When CdTe (F-43m) is measured, the electron affinity is 4.28 eV (p-type). With DFT-PBEsol, we obtain for zincblende cadmium(II) telluride (110) (space group F$\bar{4}$3m) (slab thickness = 7.0 Å) an E$_{vac}$ − E$_{CBM}$ of 3.73 eV.
Experiment gives Nb2O5 (phase not stated) an electron affinity of 4.25 eV (from conduction band minimum versus vacuum). Calculations on the (010) surface of Nb2O5 (space group Pmmn) (6.4 Å film) with DFT-PBEsol yield an E$_{vac}$ − E$_{CBM}$ of 4.02 eV.
With DFT-PBE, we obtain for the (001) surface of KF (space group Fm-3m) (21.2 Å film) an E$_{vac}$ − E$_{CBM}$ of 0.71 eV.
With PBE+D3, we obtain for a sheet of BaSnF4 (space group P4/nmm) (2 layers) an E$_{vac}$ − E$_{CBM}$ of 2.06 eV.
Measurements on CdS (P63mc) find an electron affinity of 4.5 eV. With PBE0@PBE, we obtain for wurtzite cadmium monosulfide (11$\bar{2}$0) (slab thickness = 8.3 Å) an E$_{vac}$ − E$_{CBM}$ of 3.63 eV.
Calculations on a freestanding sheet of Ge$_{5}$SiAsP$_{5}$ (space group Cm) (2-layer slab) with DFT (LDA) (remark: doubtful) yield an E$_{vac}$ − E$_{CBM}$ of 4.34 eV.
With DFT-PBEsol, we obtain for SnCdPbTe$_{3}$ (11$\bar{2}$0) (space group P3m1) (slab thickness = 8.8 Å) an E$_{vac}$ − E$_{CBM}$ of 4.21 eV.
Calculations on Ca$_{2}$NI (11$\bar{2}$0) (space group R$\bar{3}$m) (slab thickness = 5.6 Å) with HSE06@PBE yield an E$_{vac}$ − E$_{CBM}$ of 2.26 eV.
Experimentally, SnSe2 (P-3m1) has an electron affinity of 5.18 eV (n-type). Calculations on stannic selenide (110) (space group I$\bar{4}$2d) (slab thickness = 8.2 Å) with PW91 yield an E$_{vac}$ − E$_{CBM}$ of 4.73 eV.
With DFT-r2SCAN, we obtain for the (11-20) surface of AlBN2 (space group P3m1) (7.1 Å film) an E$_{vac}$ − E$_{CBM}$ of 2.18 eV.
Calculations on caesium triiodide (010) (space group Pnma) (slab thickness = 17.0 Å) with DFT-PBEsol yield an E$_{vac}$ − E$_{CBM}$ of 3.84 eV.
With HSE06@PBE, we obtain for a freestanding sheet of GaIn$_{2}$Se$_{3}$ an E$_{vac}$ − E$_{CBM}$ of 3.92 eV.
With DFT (LDA), we obtain for a thin film exposing the (100) face of zirconium(IV) oxide (t ≈ 9 Å, outermost Zr atoms replaced with Hf) an E$_{vac}$ − E$_{CBM}$ of 2.38 eV.
With DFT-PBE, we obtain for Sn$_{2}$GeSeTe$_{2}$ (010) (space group P2$_{1}$/m) (slab thickness = 6.5 Å) an E$_{vac}$ − E$_{CBM}$ of 4.04 eV.
With PBE+D3(BJ), we obtain for a freestanding sheet of SnGeSb$_{4}$Se$_{8}$ (remark: doubtful) an E$_{vac}$ − E$_{CBM}$ of 5.37 eV.
Calculations on magnesium difluoride (001) (space group Pa$\bar{3}$) (slab thickness = 7.5 Å) with PBE0@PBE yield an E$_{vac}$ − E$_{CBM}$ of 2.03 eV.